Within DD-RSH-CAM, vanadium (V, which isn't a vacancy) on La's site in hexagonal La2O3 (P-3m1) (remark: this method missed its lab check on levels) is found to have an emission bandwidth at 300 K for hole capture by a center of charge 0 of 0.84 eV.
Within r2SCAN meta-GGA, 6R-CaSi2 (R-3m) (remark: not checked against measurements) is found to have a ρ₀λ product along a (constant mean free path approximation) of 37.6 ×10⁻¹⁶ Ω m², a product of bulk resistivity and electron mean free path for current along c, with constant mean free path of 77.9 ×10⁻¹⁶ Ω m² and a ρλ averaged over directions at constant λ of 45.5 ×10⁻¹⁶ Ω m².